DFT results

monoclinic FeNiP₄ (space group P2/m) by r2SCAN => electronic DOS in a window of about ±0.2 eV centered on the Fermi energy 0.144 states/eV per atom, spin polarization near the Fermi level 16.28 %, highest spin moment of any atom 0.713 μ_B
monoclinic HfPtS₄ (space group P2/m) by PBE+D3(BJ) => average volume per atom 20 Å3/atom
orthorhombic WMo₂Si₆ (001) surface (space group C222), 19.7 Å slab by r2SCAN => vacuum work function 4.1 eV
wurtzite lithium bromide, Na_{Li}, on 1 of 18 sublattice sites by r2SCAN => substitutional energy 0.2 eV
3R-molybdenum(IV) sulfide (space group R3m), two-dimensional crystal, 1 monolayer by PET-OMat-S+D3(BJ) (machine-learned potential) => formation enthalpy -0.9 eV/atom
cubic Cs₂ScInF₆ (space group Fm3̄m) by PBE => K0 31 GPa
D019 Ti₃Ga (space group P6₃/mmc), V_{Ga} (q = 0), supercell of 24 atoms by PBEsol (remark: doubtful: the moment doesn't fit the electron count, so bands are partly filled on this k-mesh) => M_tot per cell 0.700 μ_B, highest spin moment of any atom 0.034 μ_B
SnCSi (space group P3m1), (11-20) surface, 7.3 Å film by HSE06 (remark: doubtful: the step to a band edge, which was taken from another method's bands, may not hold here) => valence band maximum below the vacuum level 5.0 eV
Ga8Te2Se5S (space group Pm), neutral S interstitial, 32-atom cell, from the pure elements by BLYP+D3 (remark: doubtful: it includes the strain energy of another functional's geometry) => formation enthalpy 1.6 eV
orthorhombic iron disulphide, V_{Fe} (q = 0), 24-site supercell, μ_S at the S-rich limit by MACE-MPA-0+D3(BJ) (machine-learned potential) => formation enthalpy 0.6 eV
PbZnS2 (space group R3m), (11-20) surface, 5.8 Å film by HSE06@PBE => EA 3.4 eV
Sn₂Pt₂S₄Te₃Se, two-dimensional crystal by PET-OMat-S (machine-learned potential) => formation enthalpy -0.3 eV/atom
rhombohedral SrAg₄Sb₂ (101̄0) surface (space group R3̄m), 6.8 Å slab by r2SCAN (remark: doubtful) => electronic DOS in a window of about ±0.2 eV centered on the Fermi energy 0.457 states/eV per atom
orthorhombic Y₂GaSn₂As (010) surface (space group Amm2), 4.4 Å slab by PBEsol (remark: doubtful: it includes the strain energy of another functional's geometry) => surface energy σ 0.8 J/m²
GeSiN2O (space group P21), (001) surface, 14.4 Å film by LDA (remark: doubtful: it includes the strain energy of another functional's geometry) => surface energy σ 1.7 J/m²
hexagonal RuIr (space group P6̄m2) by rVV10 (remark: doubtful: it includes the strain energy of another functional's geometry) => formation enthalpy 0.0 eV/atom
cubic ordered LaMg₀.₂₅Zn₀.₇₅ (space group Im3̄m) by PBE => K0 42 GPa
chalcopyrite magnesium silicon arsenide (110) surface (space group I4̄2d), 6.3 Å slab by CHGNet 0.3.0+D3(BJ) (machine-learned potential) => surface energy σ 0.7 J/m²
monoclinic ordered Ge₀.₅Si₀.₅O₂ (010) surface (space group Cc), 4.4 Å slab by PBEsol (remark: doubtful: it includes the strain energy of another functional's geometry) => surface energy σ 0.5 J/m²
rhombohedral InGaS₃ (space group R32) by PET-MAD-S 1.6 (machine-learned potential) => average volume per atom 20 Å3/atom
monoclinic ordered Zr₀.₂₅Ti₀.₇₅N (010) surface (space group C2/m), 4.6 Å slab by PBEsol => surface energy σ 3.0 J/m²
orthorhombic GeTiO₄ (100) surface (space group Cmmm), 6.5 Å slab by LDA => EA 5.8 eV
monoclinic Ga₃Al₃As₂P₄ (space group Cm) by PBE+D3(BJ) => hole eff. mass (directional harmonic avg.) 0.253 m₀
trigonal RuNi₂Si₆ (101̄0) surface (space group P3̄m1), 13.3 Å slab by PET-OMat-S (machine-learned potential) => surface energy σ 1.3 J/m²